Computed values

r²SCAN+rVV10 predicts that the etch step *Hf + *NH2 + HF(g) + NH3(g) → *Hf-F + NH3(g) + NH3(g) (HF turning NH2 into NH3, with NH3 as the proton's relay) on aminated m-HfO2(001) with 3.8 bridging NH2 and 3.8 bridging OH per nm² (1.06 nm² cell) (remark: not checked against measurements; a better way to the gas may need less; the surface is metastable, as it has a lower form) has a co-desorption energy of the two gaseous products of 1.70 eV.